crystal, space group, method, remark, B/G, longitudinal speed of sound [km s⁻¹], shear sound velocity [km s⁻¹], average sound velocity [km s⁻¹], characteristic Debye temperature Θ [K], amorphous limit of the lattice thermal conductivity [W/mK]
Na5CuO2Se, "P4/mmm, no. 123", DFT (r2SCAN), -, 2.07, 4.82, 2.61, 2.92, 325, 0.78
MgHfPt2, "Fm-3m, no. 225", DFT (r2SCAN), "metallic, and in good metals electrons carry most of the heat", 3.70, 4.01, 1.79, 2.01, 233, 0.64
SrAl4S7, "Pmn2_1, no. 31", DFT (r2SCAN), -, 1.54, 3.92, 2.32, 2.57, 268, 0.59
Mg8Rh2Ag, "C2/m, no. 12", DFT (r2SCAN), "metallic, and in good metals electrons carry most of the heat", 2.46, 4.74, 2.43, 2.73, 308, 0.77
La5SbS4, "I4/mmm, no. 139", r²SCAN+rVV10, "metallic, and in good metals electrons carry most of the heat", 1.87, 4.79, 2.68, 2.98, 295, 0.62
La3BiO7, "Cmcm, no. 63", DFT (r2SCAN), -, 2.10, 5.64, 3.05, 3.40, 402, 1.0
NiMnFeS3, "P2_1/m, no. 11", r²SCAN+rVV10, "metallic, and in good metals electrons carry most of the heat", 1.54, 3.87, 2.28, 2.53, 291, 0.70
Ag2BiAlS4, "Pmn2_1, no. 31", DFT (r2SCAN), -, 3.73, 3.56, 1.58, 1.79, 185, 0.45